{"compound": "pristine hexagonal La2O3(0001)", "system": "C atom (bonded to H, N and C; one of 2 alike) of intact adsorbed pyridine, coverage 0.83 per nm²", "method": "r2SCAN ΔSCF on r2SCAN+rVV10 geometries", "remark": "not checked against measurements; a little less sure, as it converged slowly", "C 1s core-level shift relative to the C bonded to H, N and C in gas-phase pyridine [eV]": -0.32, "final-state (screening) part of the C 1s shift (relative to C bonded to H, N and C in gaseous pyridine) [eV]": -1.33}
{"compound": "bare m-HfO2(001) surface", "system": "C atom (in C5HF6O2; bonded to O and 2 C, and to O of the surface) of reacted hexafluoroacetylacetone (enol) (split into C5HF6O2 (on Hf and O) and H (on O)), coverage 0.95 per nm²", "method": "PBEsol ΔSCF on r2SCAN+rVV10 geometries", "remark": "not checked against measurements; the surface is metastable, as it has a lower form; other products may be lower", "C 1s binding energy shift relative to C bonded to O and 2 C in gas-phase Hhfac (heavy-atom neighbors at 1.23, 1.43 and 1.54 Å) [eV]": -0.50}
{"compound": "bare, distorted (100) surface of cubic TaN", "system": "C atom (bonded to H, C and N, and to Ta of the surface; one of 2 alike) of intact adsorbed pyrrole, coverage 0.65 per nm²", "method": "RPBE ΔSCF on r2SCAN+rVV10 geometries", "remark": "not checked against measurements; the thin slab distorts; the surface is metastable, as it has a lower form; the slab is probably too thin, so it may be 0.4 eV off", "core-level C 1s binding-energy shift (relative to C bonded to H, N and C in gaseous pyrrole, after adding the adsorbate-free surface's work function) [eV]": -2.51}
{"compound": "SiO2/4H-SiC stack with (0001) and (000-1) interfaces", "system": "C atom (bonded to 3 Si at 1.84 to 1.90 Å and 1 Sb at 2.14 Å; bonded to the added Sb; 1.4 Å into the 4H-SiC from the interface at the Si face (0001) of 4H-SiC) at a Si dangling bond (backed by three C) with Sb in place of the Si (charge 0; 0.3 Å into the 4H-SiC from the interface at the Si face (0001) of 4H-SiC) in a stack", "method": "HSE06 ΔSCF", "remark": "atoms' shifts narrowly missed their lab check; one small model of the interface", "change in the same atom's C 1s binding energy on introducing the defect [eV]": -0.14}